{"formula": "InGaZnO4", "sg": "P2/m", "case": "Ag on Ga's site, Ga and Zn ordered in rows, charge +1, spin 1/2, about Cs symmetry, nucleus: Zn with 4 O at 1.95 to 1.99 Å, 1.99 Å from the atom with the most spin, mean of 2 alike", "xc": "hybrid DFT (HSE06)", "remark": "the isotropic part lacks core polarization", "isotropic ⁶⁷Zn hyperfine coupling a [MHz]": -14.1, "axial ⁶⁷Zn hyperfine coupling b (A∥ = a + 2b) [MHz]": 2.16}
{"formula": "ZnO (zinc oxide)", "case": "Ga_{Zn}–V_{Zn} center, charge 0, spin 1/2, about C1 symmetry, nucleus: Zn with 4 O at 1.93 to 2.00 Å, 2.0 Å from the atom with the most spin", "xc": "DD-PBE0 on HSE06 geometries", "remark": "the isotropic part lacks core polarization", "isotropic ⁶⁷Zn hyperfine coupling a [MHz]": -18.7, "axial ⁶⁷Zn hyperfine coupling b (A∥ = a + 2b) [MHz]": -1.82}